Calculated properties

Q: What does optB88-vdW give for monoclinic gallium aluminum nitride GaAlN2 [Cm] (Cm-ordered, unlike-pair fraction 50%) (remark: doubtful: it includes the strain energy of another functional's geometry)?
A: The ΔHf is -1.13 eV atom⁻¹.

Q: What does r²SCAN give for tetragonal cadmium tin selenide CdSnSe2 [P4/nmm] (remark: doubtful: it includes the strain energy of another functional's geometry)?
A: The ΔHf is -0.28 eV atom⁻¹.

Q: What does LAK give for Pb4Ge3Sn [Pmm2]?
A: The ΔHf is 0.15 eV atom⁻¹.

Q: What does GGA-PBEsol give for scheelite-type CeGeO4?
A: The ΔHf is -2.62 eV atom⁻¹.